DFT results

Calculations on InGeTaO6 (P42nm) with DFT-r2SCAN yield a bulk modulus B_0 of 226 GPa.

Calculations on CrN2H2 (P6_3/mmc, No. 194) with MPB, on r2SCAN+rVV10 with the gap of HSE06 yield a smallest centre-to-centre separation of a waveguide pair at λ = 1550 nm of 870 nm.